transition-state theory on HSE06-D3(BJ)//r2SCAN+rVV10 with a CCSD(T) cluster correction gives the etch step (*O)2SiF2 + FNO(g) → (*O)SiF3 + *ONO (FNO breaking the Si-O back bond; once the site has reacted with 1 HF) on amorphous SiO2 with 4.1 OH per nm² (at the Si that starts bonded to F at 1.57, F at 1.58, O at 1.60 and O at 1.61 Å, whose 1.61 Å bond breaks, 1.45 nm² cell) (remark: r2SCAN+rVV10 missed its lab check on barriers; a lower path may exist; one patch of a glass that a learned potential made; one site of one small amorphous model; the surface is metastable, as it has a lower form) a log base 10 of the number of barrier crossings per second per open site from the gas at 25 °C and 1 Torr of -1.0, a log base 10 of the number of barrier crossings per second per open site from the gas at 250 °C and 1 Torr of 0.0, a log base 10 of the number of barrier crossings per second per open site from the gas at 600 °C and 1 Torr of 0.7, a log10 k (k in s⁻¹, reaction from the adsorbed state, 25 °C) of 2.6, a log10 k (k in s⁻¹, reaction from the adsorbed state, 250 °C) of 6.4 and a log10 k (k in s⁻¹, reaction from the adsorbed state, 600 °C) of 8.4. transition-state theory on rev-vdW-DF2//r2SCAN+rVV10 gives the reaction Si2H6(g) + Cl* → SiH3* + SiH3Cl(g) (exchange with a surface group; the two bonds swap partners) at a surface Si atom that is rebonded to a step on Cl-covered Si(001)-2×1 with rebonded SB steps (4.73 nm² cell) (remark: not checked against measurements) a decadic logarithm of the rate per available site in 1/s, from the gas phase over the barrier, at 1 Torr and 400 °C of -12.8, a decadic logarithm of the rate per available site in 1/s, from the gas phase over the barrier, at 1 Torr and 600 °C of -9.4, a decadic logarithm of the rate per available site in 1/s, from the gas phase over the barrier, at 1 Torr and 800 °C of -7.3, a decadic logarithm of the rate per available site in 1/s, from the gas phase over the barrier, at 1 Torr and 1000 °C of -5.8, a log10 of the surface reaction rate constant in s⁻¹, starting from the adsorbed state, at 400 °C of -4.3 and a log10 of the surface reaction rate constant in s⁻¹, starting from the adsorbed state, at 600 °C of -0.6.